According to PBEsol ΔSCF on r²SCAN+rVV10 geometries, a Hf atom (in Cl2Hf; bonded to 2 Cl, and to 3 O of the surface) of the adsorbed product of the step O-H* + O-HfCl3* → (O)2HfCl2* + HCl (earlier: HfCl4 binds at O-H and loses Cl as HCl) on hydroxylated monoclinic HfO2(001), with 7.6 bridging OH per nm² (coverage 0.95 per nm²) (remark: its lab check passed, but had no case like this; its calibration, in a metal, may not carry over; the product may have lower forms; less sure for a transition metal in a compound) has a Hf 4f7/2 binding energy (referenced to the vacuum level of the adsorbate-free surface, calibrated to one measured line) of 21.26 eV.